First-principles data

reaction MoCp2Cl2* → Mo(cyclo[CCHCHCHCH])CpCl2* + H* on Mo(110) precovered with 6.8 Cl per nm², supercell area of 1.75 nm² by rev-vdW-DF2 (remark: this method missed its lab check on clean surfaces' barriers; any barrier to entering the layer is left out) -> transition-state level on the energy profile, with the gas-phase reactant as zero -0.75 eV
reaction Ru(cymene)(chd)* → Ru(chd)* + cymene* on Ru(10-15), chd: 1,3-cyclohexadiene, cymene: p-cymene by RPBE//rev-vdW-DF2 (remark: the barrier may be too low, as DFT didn't follow the whole path) -> transition-state level on the energy profile, with the gas-phase reactant as zero -1.27 eV
reaction SiH3N(CH3)2* → N(CH3)2* + SiH3* on Si-terminated PtSi(011) (axes b < a < c) precovered with 3.8 CH2CHCH2 per nm², supercell area of 1.58 nm² by optB88-vdW//rev-vdW-DF2 (remark: the same calculation in rev-vdW-DF2 missed its lab check on clean surfaces' barriers; any barrier to entering the layer is left out) -> transition-state level on the energy profile, with the gas-phase reactant as zero -0.28 eV
splitting of surface-bound AlI₃ into surface-bound AlI₂ and I on the Al/Co-terminated (110) face of CoAl already carrying 6.6 adsorbed chlorine atoms per square nanometer, supercell area of 0.91 nm² by optB88-vdW//rev-vdW-DF2 (remark: the same calculation in rev-vdW-DF2 missed its lab check on clean surfaces' barriers; the saddle has no imaginary mode on a rigid slab; the layer rearranges into a higher form than its reference, and a lower one may exist; any barrier to entering the layer is left out) -> transition-state level on the energy profile, with the gas-phase reactant as zero -0.74 eV
dissociation of adsorbed Al(C₂H₅)₃ into adsorbed Al(C₂H₅)₂ and C₂H₅ on Al-terminated Al₃Ta(110) with 5.0 preadsorbed I atoms per nm², supercell area of 1.4 nm² by optB88-vdW//rev-vdW-DF2 (remark: the same calculation in rev-vdW-DF2 missed its lab check on clean surfaces' barriers; the saddle has no imaginary mode on a rigid slab; any barrier to entering the layer is left out) -> transition-state level on the energy profile, with the gas-phase reactant as zero -0.75 eV
reaction Ir(EtCp)(cod)* → Ir(cyclo[CCH2CH2CHCHCH2CH2CH])(EtCp)* + H* on Ir(111) precovered with 3.7 CO per nm², 1.61 nm² cell, cod: 1,5-cyclooctadiene by RPBE//rev-vdW-DF2 (remark: any barrier to entering the layer is left out) -> transition-state level on the energy profile, with the gas-phase reactant as zero 1.60 eV
the reaction Al(CH3)2Cl* → Al(CH3)Cl* + CH3* on Al/Ni-terminated NiAl(110) precovered with 2.4 dmap per nm², 1.64 nm² cell, dmap: 1-dimethylamino-2-propoxide by rev-vdW-DF2 (remark: this method missed its lab check on clean surfaces' barriers; the layer has a lower arrangement that the search missed; the barrier may be too high, as the path starts above the reactants' lowest state; the layer rearranges into a higher form than its reference, and a lower one may exist; any barrier to entering the layer is left out) -> transition-state level on the energy profile, with the gas-phase reactant as zero -0.32 eV
SiH₂I₂(a) → SiH₂I(a) + I(a) on Si-terminated TaSi₂(101̄2) predosed to a coverage of 7.9 Br atoms/nm², supercell area of 1.53 nm² by RPBE//rev-vdW-DF2 (remark: the layer has a lower arrangement that the search missed; the surface itself rearranges; the layer rearranges into a higher form than its reference, and a lower one may exist; may include a further rebuilding of the surface; only an estimate, as no saddle converged) -> transition-state level on the energy profile, with the gas-phase reactant as zero 4.00 eV
the reaction Ru(acac)2(CO)2* → Ru(acac)(CO)2* + acac* on Al-terminated RuAl(100) precovered with 11.2 H per nm², 1.61 nm² cell, acac: acetylacetonate by optB88-vdW//rev-vdW-DF2 (remark: the same calculation in rev-vdW-DF2 missed its lab check on clean surfaces' barriers; any barrier to entering the layer is left out; the saddle is mainly another motion than the bond's breaking) -> transition-state level on the energy profile, with the gas-phase reactant as zero -4.88 eV
reaction Rh(C2H4)2(Cp)* → Rh(C2H4)(Cp)* + C2H4* on Rh(100) by optB88-vdW//rev-vdW-DF2 (remark: the same calculation in rev-vdW-DF2 missed its lab check; an earlier saddle may be higher) -> transition-state level on the energy profile, with the gas-phase reactant as zero -3.22 eV
reaction Co(acac)3* → Co(CH3C(O)CHC(CH2)O)(acac)2* + H* on Si-terminated CoSi2(111) precovered with 4.0 CH3 per nm², 1.49 nm² cell, acac: acetylacetonate by RPBE//rev-vdW-DF2 -> transition-state level on the energy profile, with the gas-phase reactant as zero 2.55 eV
elementary step MoCl₄* → MoCl₃* + Cl* on the Cl-precovered (7.4 per nm²) Si-terminated Mo₃Si(110) surface, supercell area of 1.35 nm² by rev-vdW-DF2 (remark: this method missed its lab check on clean surfaces' barriers; the layer rearranges into a higher form than its reference, and a lower one may exist; any barrier to entering the layer is left out) -> transition-state level on the energy profile, with the gas-phase reactant as zero -0.41 eV
reaction NiCp2* → Ni(Cp)* + (Cp)* on Ni/Si-terminated NiSi(111) precovered with 2.6 N(CH3)2 per nm², supercell area of 1.54 nm² by RPBE//rev-vdW-DF2 (remark: any barrier to entering the layer is left out; only an estimate, as no saddle converged) -> transition-state level on the energy profile, with the gas-phase reactant as zero 2.28 eV
reaction ScCp2Cl* → Sc(cyclo[CCHCHCHCH])CpCl* + H* on Al/Sc-terminated Al3Sc(111) precovered with 10.3 H per nm², supercell area of 2.03 nm² by RPBE//rev-vdW-DF2 (remark: any barrier to entering the layer is left out) -> transition-state level on the energy profile, with the gas-phase reactant as zero 1.73 eV
reaction AlCl₂F* → AlCl₂* + F* on Al/Ir-terminated IrAl(110) precovered with 11.7 F per nm², supercell area of 1.02 nm² by r2SCAN+rVV10//rev-vdW-DF2 (remark: the same calculation in rev-vdW-DF2 missed its lab check on clean surfaces' barriers; the layer has a lower arrangement that the search missed; the surface itself rearranges; the layer rearranges into a higher form than its reference, and a lower one may exist; may include a further rebuilding of the surface; any barrier to entering the layer is left out; only an estimate, as no saddle converged) -> transition-state level on the energy profile, with the gas-phase reactant as zero -0.57 eV
reaction Si3H8* → SiH3SiH2* + SiH3* on Ru/Si-terminated CsCl-type RuSi(110) precovered with 2.1 tmm per nm², 0.97 nm² cell, tmm: trimethylenemethane by RPBE//rev-vdW-DF2 (remark: the barrier may be far too high, as the path may not begin at the reactant's lowest pose; the layer rearranges into a higher form than its reference, and a lower one may exist) -> transition-state level on the energy profile, with the gas-phase reactant as zero 0.05 eV